Calculated properties

Compound & Space group & System & Functional & Remark & Result \\
\hline
tetragonal Cs$_2$MnF$_4$ (cesium tetrafluoromanganate(II)) & I4/mmm & - & PBEsol+SOC & - & maximum local spin moment 4.506 μ_B; maximum absolute m$_{orb}$ over all atomic sites 0.001 μ_B \\
monoclinic Cs$_2$NbBr$_6$ & C2/m & - & MACE-MPA-0 (machine-learned potential) & - & average volume per atom 38 Å³ per atom \\
rhombohedral Tl$_6$WO$_{12}$ & R-3 & [11-20]–[0001] shear strain: +2.25% & PBEsol & - & strong-absorption onset (α = 10 μm⁻¹) 2.048 eV; reflectance at 589 nm 29.63 %; refractive index at a wavelength of 589 nm 3.289; k at 589 nm 0.547; refractive index at a wavelength of 193 nm 1.765; k at 193 nm 0.809 \\
monoclinic Ti$_2$PtSe$_6$ & C2/m & pressurized to 3 GPa & HISS & doubtful & calculated electronic band gap 0.2 eV \\
CrSn2 & P6222 & - & HSE06 & - & D(E) averaged from about 0.2 eV below to about 0.2 eV above E$_F$ 0.422 states/eV per atom; spin polarisation in the vicinity of the Fermi level -12.59 %; maximum local spin moment 3.718 μ_B \\
cubic Ge$_7$Sn & P-43m & - & LDA & - & incompressibility 67 GPa \\
trigonal TiSn$_2$S$_6$ & P-31m & - & HSE06 & - & calculated electronic band gap 1.0 eV \\
trigonal Ag$_2$NiAl$_3$ & P3m1 & - & r2SCAN & - & average volume per atom 15 Å³ per atom \\